hybrid DFT (HSE06) gives a Cuᵢ-N(O) pair in baddeleyite-type hafnia (charge +1, spin 1/2, on the O site with 3 Hf at a mean 2.08 Å, about C1 symmetry, nucleus: Cu with 1 N at 1.90 Å, 3 O at 1.94 to 1.95 Å and 2 Hf at 2.52 to 2.54 Å, part of the defect and with the most spin) (remark: transition-metal guests' couplings missed their lab check; much of the isotropic part may be the PAW potential's error; the orbital term is left out, and may be large) a principal ⁶³Cu hyperfine value (smallest in size) of -6.24 MHz, a principal ⁶³Cu hyperfine value (middle in size) of -15.4 MHz, a principal ⁶³Cu hyperfine value (largest in size) of -710 MHz and a core-polarization part of the isotropic ⁶³Cu hyperfine coupling of -168 MHz.